Computed values

At the r²SCAN level, L12 ZrIr₃ (111) (9.2 Å film) shows a work function Φ of 4.74 eV.
According to GGA-PBEsol, EuGaAl₂As (11-20) (#156) (8.5 Å film) has a work function Φ of 3.64 eV.